DFT results

S on Si's site near the interface of pseudomorphic Si0.75Ge0.25 on Si(001), depth in Si0.75Ge0.25 = 3.3 Å, relative to interface 1 / r²SCAN (remark: one site in one model; shallow levels aren't counted) / stable charge state at the VBM of Si0.75Ge0.25: 1 e / most stable defect charge when the Fermi energy is at the bottom of the Si0.75Ge0.25 conduction band: 0.00 e
As on Ga's site near the interface of HfO2 on GaAs(110), 1.1 Å into the GaAs from interface 2, the lower (110) face of GaAs against HfO2, at a site bonded to 3 As + 1 O / HSE (remark: one site in one model; includes a wider rearrangement of the stack; the defect moves or rebonds away from this site; not converged with the cell's size; this method missed its lab check) / effective correlation energy U_eff at charge state -1: -0.58 eV / effective correlation energy U_eff at charge state -2: 0.86 eV / effective correlation energy U_eff at charge state -3: -0.02 eV
interstitial Ga atom in Si-rich hydrogenated amorphous silicon nitride (a-SiN:H) containing 13 at.% H, ensemble mean over amorphous models, lowest-energy site in each / r2SCAN+rVV10 on r2SCAN geometries (remark: not checked against measurements; the glass is a bond-switching model; charge or spin leaves the guest in some cells; a charge between them is left out, as it didn't stay on the guest; inside a band) / (+3/+1) transition level above the valence band: -0.57 eV
GaP:C (F-43m, [C] = 1.5×10²¹ cm⁻³, 6.25% of the P sublattice), neutral dopants in a periodic supercell, undoped r2SCAN lattice parameters, without SOC / HSE06 on r2SCAN geometries (remark: not checked against measurements) / root-mean-square matrix element for hole scattering by dopants, multiplied by the cell volume, at wavevector transfer 0.81 Å⁻¹ and 0.29 eV from the band edge: 13 eV Å³
Cl-Si(100) surface (2×1, 1 Cl on each dimer atom), etch step (*Si)2(*SiCl)Si• + PF5(g) → (*Si)2(*SiCl)SiF + PF4(g) (the dangling bond taking F from PF5), in-plane cell area of 1.18 nm² / transition-state theory on rev-vdW-DF2//r2SCAN+rVV10 (remark: r2SCAN+rVV10 missed its lab check on barriers; semilocal DFT tends to lower or remove radicals' barriers) / log10 of the forward rate per vacant site (s⁻¹) from the gas at a reactant partial pressure of 1 Torr and 25 °C: -4.4 / log10 of the forward rate per vacant site (s⁻¹) from the gas at a reactant partial pressure of 1 Torr and 250 °C: -1.2 / log10 of the forward rate per vacant site (s⁻¹) from the gas at a reactant partial pressure of 1 Torr and 600 °C: 0.7 / decadic logarithm of the barrier-crossing rate constant in s⁻¹ from the adsorbed state at 25 °C: 3.3 / decadic logarithm of the barrier-crossing rate constant in s⁻¹ from the adsorbed state at 250 °C: 7.5
ZrB2 (P6/mmm), AlB2-type crystal, [2-1-10] tensile test, cell otherwise free to relax / r²SCAN (remark: not checked against measurements; approximate; only a few wavevectors were tested) / σ_true at first loss of stability (elastic instability): 41.7 GPa / tensile ε_eng at instability onset: 10.6 %
In-Ga-Zn oxide (amorphous, 1:3:2 metal atomic ratio), O atom (bonded to 3 Ga; 2.70 Å from the defect) at interstitial H (charge -1; as H on metal; nearest metals Ga at 1.8 Å, In at 2.1 Å, Ga at 2.5 Å, Zn at 2.6 Å and Ga at 2.6 Å) / r²SCAN (remark: not checked against measurements; a learned potential made the glass; usually not the lowest form at this charge; without the cell's charged background, about 0.2 eV higher per unit of positive charge; with the core hole its sign may differ) / initial-state chemical shift of the O 1s binding energy from its mean in the defect-free film: 0.45 eV / O 1s binding energy shift without final-state effects, relative to the same atom in the absence of the defect: -0.17 eV
zinc-blende BN, C–Be complex (C_N–Be_B), global-minimum configuration found for each charge state / r²SCAN (remark: not checked against measurements) / lowest eigenvalue of the elastic dipole tensor in charge state 0 (positive for lattice expansion): 5.9 eV / median of the three elastic dipole tensor eigenvalues for the defect with charge 0 (positive when the crystal tends to expand): 14.9 eV / highest principal component of the elastic dipole tensor, P_max (charge state 0, positive for expansion of the host): 14.9 eV